First-principles data

monoclinic gallia, oxygen self-interstitial, charge +1, spin 1/2, about C1 symmetry, nucleus: Ga with 4 O at 1.79 to 2.05 Å, 2.39 Å from the atom with the most spin by HSE06 (remark: the isotropic part lacks core polarization) → principal ⁶⁹Ga hyperfine value (smallest in size) -4.56 MHz, principal ⁶⁹Ga hyperfine value (middle in size) -7.28 MHz, principal ⁶⁹Ga hyperfine value (largest in size) -8.11 MHz